DFT results

LAK on r2SCAN geometries predicts that a Ga atom (bonded to 5 O at 1.88 to 1.96 Å) in low-density non-crystalline InGaZnO4 (mass density 5.24 g/cm³) (undefected host, quenched structure no. 2) (remark: such values missed their lab check; a learned potential made the glass) has a NQCC C_Q for Ga-71 of 13.8 MHz.